compound; method; remark; dissociation energy at 0 K [eV]
gas-phase dissociation GaCl2(OMe)⁻ → GaCl2⁻ + OCH3; ωB97M-V//ωB97X-D3(BJ); not checked against measurements; 1.98
cleavage of free GeFCl3⁺ into GeCl3 and F with the charge retained on the F fragment; ωB97M-V//ωB97X-D3(BJ); not checked against measurements; 10.83